Calculated properties

Boltzmann equation in r²SCAN+U run on MgVO3 in P-1, temperature: 300, grain: 50 finished: mean phonon Γ/ω at 300 K (r2SCAN+U BTE) = 1.69 %, relative contribution of phonon coherences to the lattice thermal conductivity at 300 K (BTE, r2SCAN+U) = 4.37 %
Boltzmann equation in r²SCAN+U+rVV10 run on monoclinic VSCl in C2/m, monoclinic, temperature: 300 finished: mean phonon Γ/ω at 300 K (r2SCAN+U BTE) = 1.03 %, relative contribution of phonon coherences to the lattice thermal conductivity at 300 K (BTE, r2SCAN+U) = 0.78 %
Boltzmann equation in r²SCAN+U run on orthorhombic nickelous sulfate in Cmcm, orthorhombic, temperature: 300 finished: mean phonon Γ/ω at 300 K (r2SCAN+U BTE) = 1.22 %, relative contribution of phonon coherences to the lattice thermal conductivity at 300 K (BTE, r2SCAN+U) = 2.08 %
Boltzmann equation in r²SCAN+U run on monoclinic Cu2Mg(PO4)2 in P2_1/c, monoclinic, temperature: 300 finished: mean phonon Γ/ω at 300 K (r2SCAN+U BTE) = 3.52 %, relative contribution of phonon coherences to the lattice thermal conductivity at 300 K (BTE, r2SCAN+U) = 18.19 %
Boltzmann equation in r²SCAN+U run on A-site-ordered perovskite LaCu3Cr4O12 finished: mean phonon Γ/ω at 300 K (r2SCAN+U BTE) = 0.54 %
Boltzmann equation in r²SCAN+U run on spinel zinc iron oxide, temperature: 300 finished: mean phonon Γ/ω at 300 K (r2SCAN+U BTE) = 1.86 %, relative contribution of phonon coherences to the lattice thermal conductivity at 300 K (BTE, r2SCAN+U) = 2.99 %
Boltzmann equation in r²SCAN+U run on tetragonal NiTiTeO6 in P4_2nm, tetragonal, temperature: 300 finished: mean phonon Γ/ω at 300 K (r2SCAN+U BTE) = 1.23 %, relative contribution of phonon coherences to the lattice thermal conductivity at 300 K (BTE, r2SCAN+U) = 2.47 %
Boltzmann equation in r²SCAN+U run on monoclinic CaCrF5 in C2/c, monoclinic, temperature: 300 finished: mean phonon Γ/ω at 300 K (r2SCAN+U BTE) = 5.05 %, relative contribution of phonon coherences to the lattice thermal conductivity at 300 K (BTE, r2SCAN+U) = 19.70 %
Boltzmann equation in r²SCAN+U run on monoclinic ZnFeF4 in P2/c, monoclinic, temperature: 300, grain: 20 finished: mean phonon Γ/ω at 300 K (r2SCAN+U BTE) = 6.51 %, relative contribution of phonon coherences to the lattice thermal conductivity at 300 K (BTE, r2SCAN+U) = 28.61 %
Boltzmann equation in r²SCAN+U run on monoclinic BaSr2Y2Cu2PtO10 in C2/m, monoclinic, temperature: 300, grain: 20 finished: mean phonon Γ/ω at 300 K (r2SCAN+U BTE) = 6.06 %, relative contribution of phonon coherences to the lattice thermal conductivity at 300 K (BTE, r2SCAN+U) = 32.91 %
Boltzmann equation in r²SCAN+U run on rhombohedral Mn2CrSbO6 in R3, rhombohedral, temperature: 300 finished: mean phonon Γ/ω at 300 K (r2SCAN+U BTE) = 1.58 %, relative contribution of phonon coherences to the lattice thermal conductivity at 300 K (BTE, r2SCAN+U) = 2.53 %
Boltzmann equation in r²SCAN+U run on orthorhombic LaMoO3 in Pnma, orthorhombic, temperature: 300, grain: 50 finished: mean phonon Γ/ω at 300 K (r2SCAN+U BTE) = 2.20 %, relative contribution of phonon coherences to the lattice thermal conductivity at 300 K (BTE, r2SCAN+U) = 7.15 %
Boltzmann equation in r²SCAN+U run on CoSn(PO4)2 in C2/m, temperature: 300, grain: 50 finished: mean phonon Γ/ω at 300 K (r2SCAN+U BTE) = 1.66 %, relative contribution of phonon coherences to the lattice thermal conductivity at 300 K (BTE, r2SCAN+U) = 3.60 %
Boltzmann equation in r²SCAN+U run on MnVO4 in Cmcm, temperature: 300 finished: mean phonon Γ/ω at 300 K (r2SCAN+U BTE) = 2.59 %, relative contribution of phonon coherences to the lattice thermal conductivity at 300 K (BTE, r2SCAN+U) = 5.97 %
Boltzmann equation in r²SCAN+U run on trigonal NiAsO3 in P-31m, trigonal, temperature: 300 finished: mean phonon Γ/ω at 300 K (r2SCAN+U BTE) = 1.36 %, relative contribution of phonon coherences to the lattice thermal conductivity at 300 K (BTE, r2SCAN+U) = 1.26 %
Boltzmann equation in r²SCAN+U run on Mn5Fe4O12 in P-1 finished: mean phonon Γ/ω at 300 K (r2SCAN+U BTE) = 1.93 %
Boltzmann equation in r²SCAN+U run on trirutile-type nickel(II) antimonate, temperature: 300 finished: mean phonon Γ/ω at 300 K (r2SCAN+U BTE) = 0.77 %, relative contribution of phonon coherences to the lattice thermal conductivity at 300 K (BTE, r2SCAN+U) = 1.14 %
Boltzmann equation in r²SCAN+U run on cubic In3VO6 in Ia-3, cubic, temperature: 300, grain: 20 finished: mean phonon Γ/ω at 300 K (r2SCAN+U BTE) = 4.86 %, relative contribution of phonon coherences to the lattice thermal conductivity at 300 K (BTE, r2SCAN+U) = 43.24 %
Boltzmann equation in r²SCAN+U run on tetragonal CuMg30MnO32 in P4/mmm, tetragonal finished: mean phonon Γ/ω at 300 K (r2SCAN+U BTE) = 0.88 %
Boltzmann equation in r²SCAN+U run on orthorhombic MnV2O5 in Cmcm, orthorhombic, temperature: 300 finished: mean phonon Γ/ω at 300 K (r2SCAN+U BTE) = 2.90 %, relative contribution of phonon coherences to the lattice thermal conductivity at 300 K (BTE, r2SCAN+U) = 8.41 %
Boltzmann equation in r²SCAN+U run on Mg2NiO3 in C2/m finished: mean phonon Γ/ω at 300 K (r2SCAN+U BTE) = 0.96 %
Boltzmann equation in r²SCAN+U run on Ca2VO3 in C2/m, temperature: 300 finished: mean phonon Γ/ω at 300 K (r2SCAN+U BTE) = 0.98 %
Boltzmann equation in r²SCAN+U run on monoclinic K2CeMnO4 in P2/m, monoclinic finished: mean phonon Γ/ω at 300 K (r2SCAN+U BTE) = 14.56 %
Boltzmann equation in r²SCAN+U run on NiFe2O4 in P4122, temperature: 300 finished: mean phonon Γ/ω at 300 K (r2SCAN+U BTE) = 1.22 %, relative contribution of phonon coherences to the lattice thermal conductivity at 300 K (BTE, r2SCAN+U) = 2.56 %